DFT results

When Sc$_{3}$Se$_{2}$S$_{2}$ (Cmmm) is calculated with r2SCAN meta-GGA, the incompressibility is 74 GPa.
When Al$_{2}$Sr$_{3}$O$_{6}$ (P2$_{1}$/c) is calculated with r²SCAN+rVV10, the incompressibility is 76 GPa.